First-principles data

When a (1 0 0) slab of CdZn4O5 (space group I-4, No. 82) (14.7-Å-thick slab) is calculated with WC, the computed smallest direct gap is 0.736 eV.

When a (1 0 0) slab of RaBe2P2 (space group I4/mmm, No. 139) (5.6-Å-thick slab) is calculated with HISS, the computed smallest direct gap is 0.855 eV.

When Pt5Cu7 (space group C2/m) is calculated with r²SCAN, the density of states within about 0.4 eV of the Fermi level is 0.607 states/eV per atom.

We ran HSE06 on the (10-10) surface of W2Fe3Si (space group P63/mmc) (4.1 Å film) (remark: doubtful) and found that its work function is 4.56 eV.

We ran r²SCAN on Ti6InGaO2 (space group Amm2, No. 38) and found that its mean distance from In to its 8 nearest neighbours is 2.838 Å.

When a (1 0 0) slab of Fr2WOCl5 (space group I4mm, No. 107) (7.1-Å-thick slab) is calculated with PET-MAD-S 1.6 (machine-learned potential), the surface energy is 0.19 J/m².

We ran rev-vdW-DF2 on Nb2W8Mo (space group C2/m) and found that its density of states within about 0.4 eV of the Fermi level is 0.427 states/eV per atom.

When a (1 0 0) slab of K2HOBr (space group P21/m, No. 11) (12.6-Å-thick slab) is calculated with SCAN, the ionization energy is 4.69 eV.

We ran r²SCAN on Pb substituting for Ga in spinel ZnGa2O4 (space group Fd-3m) (1 in 8) and found that its lattice constant a is 8.471 Å, its mean distance from the doped site to its 6 nearest neighbours is 2.258 Å and its change in volume per atom is 5.183 %.

When a freestanding sheet of HfSeH2 (space group R-3m, No. 166) (thickness of 2 layers) is calculated with HSE06+D3, the height between the outermost atoms is 16.25 Å and the mean spacing of the layers is 9.759 Å.

When a neutral vacant gallium site (4-fold site) in CaAg2Ga2 (space group P4/nmm, No. 129) (simulation box of 30 atoms) is calculated with LDA, the density of states within about 0.4 eV of the Fermi level is 0.467 states/eV per atom.

When a (1 1 0) slab of Ba2SrCa (space group P4mm, No. 99) (13.5-Å-thick slab) is calculated with WC, the surface energy is 0.59 J/m².

When PbAtI (space group Cm, No. 8) is calculated with HSE06, the computed band gap is 2.52 eV.

When a neutral native francium interstitial in FrNiBr3 (space group P63/mmc, No. 194) (relative to the pure elements, supercell of 30 atoms) is calculated with r²SCAN, the formation energy is 0.69 eV.

We ran HSE06 on a neutral lithium interstitial in Tl2PbZrS4 (space group C2/c, No. 15) (relative to the pure elements, supercell of 32 atoms) (remark: doubtful: it includes the strain energy of another functional's geometry) and found that its formation energy is 0.22 eV.

We ran r²SCAN on SrMg2Zn2O5 (space group C2/m, No. 12) and found that its computed band gap is 2.63 eV.

When Ca2RuH6 (space group Fm-3m) is calculated with r²SCAN, the formation energy is -0.71 eV per atom.

We ran BLYP on PdAg3 (space group Pmmn, No. 59) and found that its volume is 18.6 Å³ per atom.

When Sr substituting for K in CsKSb3 (space group Fmmm) (1 in 6) is calculated with r²SCAN, the computed gap between filled and empty levels is 0.000 eV.

We ran optB86b-vdW on Ti2As (space group P31m, No. 157) and found that its density of states within about 0.4 eV of the Fermi level is 0.998 states/eV per atom.

When a (1 1 0) slab of BeOsSi (space group I4mm, No. 107) (10.5-Å-thick slab) is calculated with GGA-PBEsol, the surface energy is 2.45 J/m².

We ran HSE06 on antimony replacing aluminum in rhombohedral BiAlO3 (space group R3c, No. 161) (1/8 substitution) and found that its computed widest gap near the Fermi level is 2.253 eV and its computed gap between filled and empty levels is 2.253 eV.

When a (1 0 0) slab of SrO3 (space group Aea2, No. 41) (11.7-Å-thick slab) is calculated with HSE12, the electron affinity is 0.71 eV.

When YWN3 (space group Pmc21, No. 26) is calculated with HISS, the computed smallest direct gap is 3.543 eV.